crystal	system	functional	remark	result
Hf-on-Ga substitutional defect near the amorphous Al2O3/amorphous InGa3Zn2O8 heterointerface	2.2 angstroms inside the InGa3Zn2O8 (amorphous) from interface 1	TASK	one site in one model; shallow levels aren't counted	most stable charge state over the full E_F range of the a-InGa3Zn2O8 bandgap 1 e
orthorhombic antipolar polymorph of ZrO2 with Pbca symmetry	epitaxially strained to the (001) plane of the polar phase at -1% biaxial strain, in its own lowest-energy orientation	r²SCAN+rVV10	-	Zr effective coordination number 6.8; average length of bonds to Zr 2.144 Å; O effective coordination number 3.4; average length of bonds to O 2.142 Å
amorphous Ga-Zn oxide (Ga:Zn = 1:5)	O atom (bonded to 1 Ga and 3 Zn at 1.90 to 2.03 Å), defect-free, quenched sample 2	LAK on r²SCAN geometries	such values missed their lab check; a learned potential made the glass	C_Q(¹⁷O) -2.76 MHz
an isolated pair of neutral Cs and Tl atoms	lowest electronic state found, relative to the separate atoms	scalar-relativistic PBE0	not checked against measurements; lacks spin-orbit coupling, which matters here	energy relative to the separated atoms at R = 2 Å 9.530 eV; energy relative to the separated atoms at R = 2.2 Å 4.761 eV; energy relative to the separated atoms at R = 2.4 Å 2.218 eV; energy relative to the separated atoms at R = 2.6 Å 0.863 eV; energy relative to the separated atoms at R = 2.8 Å 0.169 eV; energy relative to the separated atoms at R = 3 Å -0.153 eV
hydroxylated monoclinic HfO2(-111), with 2.3 terminal OH and 2.3 bridging OH per nm²	Hf atom (in Br3Hf; bonded to 3 Br, and to 3 O of the surface) of the adsorbed product of the step O-H* + HfBr4 → O-HfBr3* + HBr, coverage 0.76 per nm²	HSE06 ΔSCF on r²SCAN+rVV10 geometries	its lab check passed, but had no case like this; the product may have lower forms; less sure for a transition metal in a compound	Hf 4f7/2 core-level shift with respect to the substrate line 0.55 eV
thermal TiAl ALD on TiAl(110) (γ phase, Al-terminated) with the pulse sequence Ti(CH3CH(CH3)O)4 → AlCl3 → H2	doses: 10 Pa for 2 s then 100 Pa for 10 s then 100 Pa for 10 s, with 5 s purges	a mean-field microkinetic model on rev-vdW-DF2 (worse than guessing on published processes)	this model missed its lab check; the model has no sink for the precursor's carbon, so any that stays limits growth; saturation is unsure, as dense layers rebuild the surface; no growth of TiAl, with solid TiC favoured; that may be false, as this functional puts deposition too far uphill	net growth per cycle of aluminum at a deposition temperature of 100 °C 0.00 atoms/nm²; net growth per cycle of titanium at a deposition temperature of 100 °C 0.00 atoms/nm²
CH3NC(CH2)NCH2* → CH3NCCH2* + CH2N* on Si-terminated NiSi2(111)	-	r²SCAN+rVV10//rev-vdW-DF2	not checked against measurements	ΔE of reaction with adsorbates at infinite separation 0.45 eV
the fcc Cu(111) / 4 atomic planes of rock-salt TaN(001) / fcc Cu(111) junction	listed from the bottom up, matched at 5:3:5 surface cells, strained by up to 2.8%, each crystal's close-packed rows turned from the last one's by 14° then 14°, the two leads aligned	PBEsol + Landauer transport	the same calculation in r2SCAN missed its lab check on sharp joins of pure metals; an idealized interface	AR 2.24 fΩ m²; average reflection probability R 71.3 %; ballistic Landauer conductance per unit area 0.3189 ×10¹⁵ S/m²
dissociative electron attachment to gas-phase TaS yielding S⁻ and Ta	-	CCSD(T)//ωB97X-D3(BJ)	not checked against measurements; some of this molecule's thresholds have a large triples correction; includes a large, rough spin-orbit shift; a ground state's spin is unsure; an atom's spin-orbit lowering may be too small	0 K thermochemical threshold energy 3.45 eV
surface reaction N2H4(ads) + Cl(ads) → NH2NH(ads) + HCl(ads) on Ru(0001) bearing 6.9 preadsorbed Cl per nm²	surface cell area 1.02 nm²	rev-vdW-DF2	not checked against measurements; an adsorbed state may be short-lived	ΔE of reaction with adsorbates at infinite separation 1.07 eV
Ag on Pd's site beside a vacancy of Se in free-standing monolayer PdSe2 (pentagonal)	-	r²SCAN+rVV10	a lower bound, as the guest's own compounds aren't counted; not checked against measurements	formation energy of the neutral defect under Se-rich conditions, with μ_Ag referenced to fcc Ag 2.21 eV; formation energy of the neutral defect under Pd-rich conditions, with μ_Ag referenced to fcc Ag 2.46 eV
the gas-phase dissociative electron attachment e⁻ + As(OH)3 → As(OH)2 + OH⁻	-	B2GP-PLYP-D3(BJ)//ωB97X-D3(BJ)	not checked against measurements	0 K thermochemical threshold energy 2.13 eV
amorphous In-Ga-Zn oxide (In:Ga:Zn = 3:2:1)	Ga atom (bonded to 5 O at 1.88 to 2.16 Å), defect-free, quenched sample 1	r²SCAN with semicore states	such values missed their lab check; a learned potential made the glass	⁷¹Ga QCC (C_Q) -15.3 MHz
cyclo[C(CH3)(SiI2)CHCHCHCH]* → cyclo[C(CH3)(SiI)CHCHCHCH]* + I* on Si-terminated PtSi(011) (b < a < c)	-	harmonic transition-state theory on optB88-vdW//rev-vdW-DF2	the same calculation in rev-vdW-DF2 missed its lab check on barriers; the saddle has no imaginary mode on a rigid slab	log10 of the forward rate coefficient in s⁻¹ at 200 °C 7.1; log10 of the forward rate coefficient in s⁻¹ at 300 °C 8.1; log10 of the forward rate coefficient in s⁻¹ at 400 °C 8.8; log10 of the reverse reaction rate per site in s⁻¹ at unit coverages and 300 °C 7.2
rock salt AlN with Sc on 16.7% of the cation sites	stress-free, one quasi-random Al40Sc8N48 cell	HSE06 on r²SCAN+rVV10 geometries	the same calculation in r2SCAN+rVV10 missed its lab check	energy referenced to the wurtzite polymorph 204.3 meV per formula unit
SiH2I2 adsorbed on a free sheet of graphene	coverage 0.77 per nm², intact	r²SCAN+rVV10	-	net Bader charge of the adsorbate 0.02 e; work function change upon adsorption 0.03 eV